Calculated properties

DFT (r2SCAN) predicts that cubic LaRhGe3(110) (Pm-3n, no. 223) has a specific surface energy of 0.91 J/m^2. r²SCAN+rVV10 predicts that cubic Mg (Pm-3n, no. 223) has a magnetization M of 0.00 μ_B/atom. HSEsol predicts that Mg14Cd6Zn14SnSe35 (Cm) has a calculated E_gap of 1.41 eV. r²SCAN+D3 gives tetragonal Hf17Te18 (P4mm, no. 99) a ρ_calc of 9.92 g/cc, an energy relative to the most stable decomposition products of 16 meV/atom and an electronic density of states at the Fermi level N(EF) of 0.33 per eV per atom. the study of adsorption in HSE06 (starting from r²SCAN's structures) predicts that trigonal InAl4(0001) (P-3, no. 147) has a HSE06 adsorption energy of O of 0.79 eV. r²SCAN+U predicts that monoclinic NbVO4 (P2_1/c, no. 14) has a ρ_calc of 5.31 g/cc and an energy relative to the most stable decomposition products of 19 meV/atom. r²SCAN+U predicts that monoclinic Li2PbW3O12 (P2/c, no. 13) has a shear modulus G of 47 GPa and a Young modulus of 122 GPa. DFT (r2SCAN) predicts that monoclinic GdMgAlO4 (P2_1/c, no. 14) has a shear modulus G of 104 GPa and a Young modulus of 263 GPa. r²SCAN+rVV10 predicts that the (401) facet of downeyite (SeO2) (remark: perhaps lowered by a distortion) has a specific surface energy of 0.47 J/m^2. HSE06+D3 predicts that AgIn3As2S2 (P-4m2) has an E_f of -0.38 eV/atom. DFT (r2SCAN) gives triclinic CrZr30TiO15N33 (P1, no. 1) (remark: the magnetic order is undecided) a largest local moment of 0.92 μ_B, a saturation magnetisation μ_0M_s of 0.01 T and an energy change from FM to the most stable non-FM ordering of 0.0 meV per magnetic atom. DFT (r2SCAN) predicts that orthorhombic Cd3Ga2S6 (Fdd2, no. 43) has a magnetization M of 0.00 μ_B/atom. DFT (r2SCAN) predicts that cubic Ni2ZrSn(210) (Fm-3m, no. 225) (NSP calculation) has a vacuum work function of 4.03 eV. DFT (r2SCAN) predicts that orthorhombic Ba4GeO3 (Cmcm, no. 63) has a ρ_calc of 5.74 g/cc, an energy relative to the most stable decomposition products of 26 meV/atom, an E_coh per atom of 4.79 eV/atom and an electronic density of states at the Fermi level N(EF) of 0.03 per eV per atom. hybrid DFT (HSE06) predicts that cubic HgRh2Se4 (Fd-3m, no. 227) has a calculated E_gap of 0.97 eV. B3LYP predicts that rhombohedral BiRh15(BO3)16 (R-3, no. 148) has an E_f of -1.85 eV/atom. r²SCAN+rVV10 gives rhombohedral Ta2BSe2(0001) (R-3m, no. 166) a specific surface energy of 0.20 J/m^2. r²SCAN+rVV10 predicts that trigonal MgInAsTe (P3m1, no. 156) has a calculated E_gap of 0.36 eV. HSE06+D3 gives triclinic Rb12As4Se11 (P1, no. 1) a volume of 34.8 Å³/atom. learned potential, on a structure that it relaxed and DFT didn't gives orthorhombic Sn4Os3O14(010) (Cmmm, no. 65) a MLIP adsorption energy of O (MLIP-relaxed structure, no DFT relaxation) of 0.36 eV, a MLIP adsorption energy of Cl (MLIP-relaxed structure, no DFT relaxation) of -1.38 eV and a ΔΔE_ads(O − Cl) with both relaxation and energies from a machine-learning interatomic potential and no DFT relaxation of 1.74 eV. DFT (r2SCAN) predicts that tetragonal Zn4PSeSBr (I-4, no. 82) has an E_f of -0.74 eV/atom. HSE06 with spin-orbit coupling gives RbKAgSeCl (Cmc21) a HSE06 spin splitting at the conduction band minimum of 0.000 meV, a HSE06 k-linear spin-splitting coefficient at the CBM of 0.01 eV Å, a HSE06 Rashba fraction of the CBM spin texture of 0.00 %, a valence-band-edge valley splitting calculated with HSE06 of 0.000 meV and a difference between the minimum direct gap and the fundamental gap (HSE06+SOC) of 0.01 eV. DFT (r2SCAN) gives hexagonal Ti2P3 (P6_3/mmc, no. 194) (NSP calculation) a volume of 15.3 Å³/atom. HSE06+D3 predicts that tetragonal NiSnSi2As4 (I-42m, no. 121) has an E_f of -0.04 eV/atom. the RPA on parting layers (on PBEsol's orbitals, with r²SCAN+rVV10's spacing and relaxation) gives monoclinic CdPtO2(OH)2 (C2/m, no. 12) an exfoliation energy in the random phase approximation of 55.7 meV Å⁻². DFT (r2SCAN) predicts that monoclinic Ir6BeGa4Al(10-1) (P2_1, no. 4) has a vacuum work function of 4.67 eV. DFT (r2SCAN) gives tetragonal Rh4PdCu4Zn7Ge2 (P4/mmm, no. 123) a shear modulus G of 54 GPa and a Young modulus of 146 GPa. r²SCAN+rVV10 predicts that orthorhombic BiZnF7 (Pmma, no. 51) has a volume of 15.3 Å³/atom. DFT (r2SCAN) predicts that orthorhombic Na2NbIO7 (Imma, no. 74) has a self-trapping energy EST for electrons of 0.84 eV and an energy of the self-trapped electron level below the conduction band edge of 2.49 eV. DFT (r2SCAN) gives hexagonal Ti5Si3C(21-32) (P6_3/mcm, no. 193) a specific surface energy of 2.39 J/m^2. RPBE gives cubic Ni3Ga3Al(110) (Ia-3d, no. 230) a H adsorption energy (RPBE) of -0.18 eV. DFT (r2SCAN) gives AuHf30SbC15TeBr28 (Cm) a ρ_calc of 6.86 g/cc, an energy relative to the most stable decomposition products of 42 meV/atom, an E_coh per atom of 5.89 eV/atom and an electronic density of states at the Fermi level N(EF) of 0.12 per eV per atom.